PW6B95-D3(BJ)//ωB97X-D3(BJ) predicts that the pre-reaction complex of the gas-phase protolysis IrCl(CO)₃ + H₂O₂ → Ir(OOH)(CO)₃ + HCl (calculated as a singlet) (remark: not checked against measurements) has a H_rel (298 K, separated reactants as zero) of -21.8 kJ/mol. LAK on r2SCAN geometries predicts that a Zn atom (neighbours O at 1.83, 1.85 and 2.40 Å; nearest metal In at 2.80 Å; 2.42 Å from the defect) at an O vacancy holding one H (charge 0; as H on metal; the missing O was bonded to 2 In and 1 Zn; nearest metals In at 1.6 Å, Zn at 2.4 Å, In at 2.4 Å, Ga at 3.0 Å and In at 3.7 Å) in low-density non-crystalline InGaZnO₄ (mass density 4.75 g/cm³) (remark: not checked against measurements; a learned potential made the glass; it may ionize in a larger cell; the isotropic part lacks core polarization; this form is never the stable one in HSE06) has a zinc-67 isotropic hyperfine constant of 122 MHz, a principal ⁶⁷Zn HFCC (smallest in magnitude) of 109 MHz, a zinc-67 principal hyperfine parameter A of intermediate magnitude of 117 MHz and a principal ⁶⁷Zn hyperfine coupling constant of largest magnitude of 141 MHz. r2SCAN-D4//ωB97X-D3(BJ) predicts that the homogeneous gas-phase protolytic reaction between Mo(OH)₃Cl₂ and H₂O producing Mo(OH)₄Cl and HCl (remark: the same calculation in ωB97M-V missed its lab check on activation energies; the saddle lies below the separated products) has a 298 K activation enthalpy for the doublet channel measured from the separated-reactant asymptote of 2.2 kJ/mol. ωB97M-V/SMD//B3LYP-D4 gives the aqueous cleavage of the Si-O bond of Si(OH)3-OAl(OH)3⁻ (a cluster model of a silicate of Al) by F⁻ (plus 3 explicit H2O, etchant conc. 1 M, proceeding associatively) (remark: this method missed its lab check; continuum solvation is poor at so high a charge; the metal has fewer neighbors than in many solids, so may react far more easily than its film; the metal may hold too few waters; forms with a further bridge, which can be much lower, were left out) a gas-phase electronic energy component of the Gibbs free energy of activation at 25 °C of 243.3 kJ/mol, a solvation part of ΔG_act (continuum model, T = 25 °C) of -237.3 kJ/mol, a ZPE correction to the activation free energy at 25 °C of 14.2 kJ/mol, a thermal enthalpy contribution to ΔG‡ at 25 °C of -10.4 kJ/mol and an entropic barrier −TΔS‡ at 25 °C of 80.1 kJ/mol.